With PBEsol, we obtain for InGa2Al2N5 (R3m, No. 160) (+3% axial strain along [1-100] at fixed cross-section) a directionally averaged hole effective mass (harmonic mean) of 0.579 mₑ, a strain energy of 10.17 meV atom⁻¹ and a tension-positive uniaxial stress of 9.231 GPa.
Calculations on PbF2 (Fm-3m) with PBE yield a calculated band gap Eg of 4.42 eV. Measurements on PbF2 (Fm-3m) find a band gap of 5.0 eV (CaF2 type, approximate).
Calculations on TbLa2Mn9Pb6 (P6/mmm, No. 191) with PBE yield an average volume per atom of 22.3 Å^3/atom.
Calculations on Ag3Cu3Bi2 (Pmm2, No. 25) (+3% (001) biaxial strain) with PBE yield a DOS within ~0.2 eV of EF of 0.383 states/eV per atom, a strain energy of 3.427 meV atom⁻¹ and a mean biaxial stress (tension positive) of 1.279 GPa.
With PBE, we obtain for HfVO4 (P21, No. 4) a heat of formation of -2.86 eV per atom.
With LAK, we obtain for ScPb2TaO6 (Pmm2) an electron effective mass m* of 0.34 mₑ.
With PBEsol, we obtain for TiSi (P63/mmc, No. 194) an average volume per atom of 16.4 Å^3/atom.
Calculations on InGa2N3 (I-4m2, No. 119) (ε_[001] = -1%, uniaxial) with PET-OMat-S (machine-learned potential) yield a strain energy of 0.551 meV atom⁻¹ and a tension-positive uniaxial stress of -1.343 GPa.